{"compound": "perovskite SrTiO3 with 1 Ti replaced by Zr in a supercell of 4 formula units", "system": "(001) film at +1% biaxial strain, space group P1, pseudocubic axes a ≤ b", "method": "DFT (LDA)", "remark": "the same calculation in PBEsol on the r2SCAN+rVV10 structure missed its lab check; for one orientation of the dopants", "high-frequency dielectric constant along a": 5.54, "high-frequency dielectric constant along b": 5.54, "optical permittivity ε_∞ along c": 5.61}
{"compound": "perovskite SrTiO3 with 1 N and 1 F both substituting for O per 8 formula units", "system": "lowest arrangement found, stress-free, space group P1, pseudocubic axes a ≤ b ≤ c", "method": "DFT (LDA)", "remark": "the same calculation in PBEsol on the r2SCAN+rVV10 structure missed its lab check; its symmetry isn't settled", "high-frequency dielectric constant along a": 6.22, "high-frequency dielectric constant along b": 6.22, "optical permittivity ε_∞ along c": 6.19}
{"compound": "rutile-type TiO2", "system": "(101) film clamped to the lattice of SnO2, space group Pc, the ideal rutile cell's axes", "method": "DFT-PBEsol", "remark": "the same calculation in PBEsol on the r2SCAN+rVV10 structure missed its lab check", "high-frequency dielectric constant along a": 6.28, "high-frequency dielectric constant along b": 6.26, "optical permittivity ε_∞ along c": 8.02}
{"compound": "coherent rutile TiO2/SiO2 multilayer with periodic (101) stacking", "system": "1 and 1 cation planes in turn, stress-free, space group P21, the ideal rutile cell's axes", "method": "DFT (LDA)", "remark": "the same calculation in PBEsol on the r2SCAN+rVV10 structure missed its lab check", "high-frequency dielectric constant along a": 5.54, "high-frequency dielectric constant along b": 5.53, "optical permittivity ε_∞ along c": 6.26}